First-principles data

Task: estimate the BEEF-vdW on rev-vdW-DF2 geometries result for an ordered monolayer of the carboxylic acid C3H6O2 (R-COOH → RCOO* + ½ H2, R = ethyl) on bare Cu(111) substrate (grafting density 4.55 molecules/nm², 1 per simulation cell) (remark: this kind of calculation missed its lab check; such changes were mostly too negative).
Answer: change in work function on coating -0.89 eV

Q: What does rev-vdW-DF2 give for an ordered monolayer of the phosphonic acid C11H26NO3P (R-PO(OH)2 → RPO3H* + ½ H2, R = 11-aminoundecyl) on bare Ru(0001) (4.54 molecules per nm², 2 per cell) (remark: this kind of calculation missed its lab check; such changes were mostly too negative)?
A: The change in work function on coating is -3.00 eV.

Q: What does r²SCAN+rVV10 on rev-vdW-DF2 geometries give for an ordered monolayer of the carboxylic acid C3H6O2 (R-COOH → RCOO* + ½ H2, R = ethyl) on bare Co(0001) (5.44 molecules per nm², 2 per cell) (remark: this kind of calculation missed its lab check; such changes were mostly too negative)?
A: The change in work function on coating is -1.63 eV.

Task: estimate the optB88-vdW on rev-vdW-DF2 geometries result for an ordered monolayer of the thiol C2H6S (R-SH → RS* + H*, R = ethyl, H* on a surface anion) on bare (1̄11) surface of the monoclinic polymorph of HfO₂ (grafting density 4.58 molecules/nm², 2 per simulation cell) (remark: this kind of calculation missed its lab check; such changes were mostly too negative; protons moved, so the layer isn't quite the equation's product).
Answer: change in work function on coating (the step in the vacuum level, with no band bending) -0.95 eV